Computed values

Task: estimate the DFT (PBEsol) result for rhombohedral WSiC<sub>2</sub> (R3m).
Answer: heat of formation 0.30 eV atom⁻¹